GaS (gallium sulfide), sheet, +1.6% uniaxial strain in its plane, at right angles to a shortest lattice vector
functional: PET-OMat-S (machine-learned potential)
remark: without LO-TO splitting
highest phonon wavenumber at q = 0 (without LO–TO splitting): 342 1/cm

Ni-Co-Ag-Al compound Ni2Co3AgAl6 in P-3m1, no. 164
functional: SCAN
remark: doubtful: it includes the strain energy of another functional's geometry
formation energy from the elements: -0.51 eV per atom